Calculated properties

## ZnMg3Ba (P63/mmc, hexagonal)
DFT (r2SCAN) results
volume: 27.8 Å³/atom

## PbSrGeO4 (P212121, orthorhombic)
r²SCAN shifted to the HSE06 gap+SOC results
a-axis refractive index at 589 nm: 2.04
RI at 589 nm (along b): 2.04
refractive index along the c axis at 589 nm: 2.06

## Ag2Au4Ga3 (Cmce)
DFT (r2SCAN) results
occupation n_4d per Ag atom: 9.9
Ag 4d-band center vs. EF (occupied states): -4.49 eV
occupation n_5d per Au atom: 9.6
Au 5d-band center vs. EF (occupied states): -5.14 eV
occupation n_4s per Ga atom: 1.3
Ga 4s-band center vs. EF (occupied states): -6.71 eV

## Mn2CrAl (P4/mmm)
DFT (r2SCAN) results
⟨V_Bader⟩(Mn): 15.1 Å³
⟨V_Bader⟩(Cr): 13.5 Å³
⟨V_Bader⟩(Al): 13.5 Å³

## Y2NiIrAl4 (Amm2), 193Ir Mössbauer spectrum
DFT (r2SCAN) results
isomer shift (IS) at the Ir site relative to Ir metal: 1.16 mm/s

## BiPdTi (I4/mmm, tetragonal)
DFT (r2SCAN) results
dip position in the reflection spectrum: 480 nm
reflectivity at the dip: 46 %

## C6H8K2O8 (P21/c, monoclinic)
r²SCAN+rVV10 results
bulk-to-shear modulus ratio: 1.71
longitudinal wave velocity: 5.02 km/s
sound velocity vT (shear mode): 2.88 km/s
average sound velocity: 3.20 km/s
TD: 452 K
κ_min: 1.3 W/mK

## CeLaLi2F8 (I-4, tetragonal)
r²SCAN+U results
electric field gradient Vzz at La: -7.81 ×10²¹ V/m²
electric field gradient asymmetry η at the lanthanum nucleus: 0.00
abs(CQ) for La: 38.9 MHz
maximum lanthanum nuclear quadrupole resonance (NQR) frequency: 8.34 MHz

## VNb3Ta4 (P4/mmm, tetragonal)
DFT (r2SCAN) results
Fermi-level DOS including spin-orbit effects: 1.23 per eV per atom
E_coh (SOC): 6.72 eV per atom

## NiCo5Mg2B2 (P4/mbm, tetragonal)
r²SCAN+SOC results
local orbital moment on Ni for spin quantisation along the c axis: 0.094 Bohr magnetons
μ_orb of Ni (spins ∥ a): 0.067 Bohr magnetons

## C14H16CuN8O10 (P-1)
r²SCAN+rVV10 results
distance to the convex hull: 224 meV per atom
E_coh: 4.84 eV per atom
volumetric mass density: 1.92 g/cc

## Ir2Ta3Ti3 (R32, rhombohedral)
DFT (r2SCAN) results
abs(CQ) for Ta: 2601 MHz
maximum tantalum nuclear quadrupole resonance (NQR) frequency: 557 MHz